Computed values

| formula | case | theory | remark | log10 of the rate of crossing the barrier in s⁻¹ (from the gas at 1 Torr, per free site, 100 °C) | log10 of the rate of crossing the barrier in s⁻¹ (from the gas at 1 Torr, per free site, 200 °C) | log10 of the rate of crossing the barrier in s⁻¹ (from the gas at 1 Torr, per free site, 300 °C) | log10 of the rate of crossing the barrier in s⁻¹ (from the gas at 1 Torr, per free site, 400 °C) | log10 of the rate constant of crossing the barrier in s⁻¹ (from the adsorbed state, 100 °C) | log10 of the rate constant of crossing the barrier in s⁻¹ (from the adsorbed state, 200 °C) |
|---|---|---|---|---|---|---|---|---|---|
| amorphous InGaZnO4 with an areal OH density of 6.9 groups/nm² | reaction O-SiH2(NHtBu)* + H2O → O-SiH2(OH)* + tBuNH2 (co-reactant's ligand exchange; following O-H* + SiH2(NHtBu)2 → O-SiH2(NHtBu)* + tBuNH2; the grafted Si is bonded to one O of the surface), 1.16 nm² cell | transition-state theory on HSE06-D3(BJ)//r2SCAN+rVV10 | r2SCAN+rVV10 missed its lab check on barriers; one patch of a glass that a learned potential made | 2.3 | 2.1 | 2.0 | 1.9 | 5.8 | 7.1 |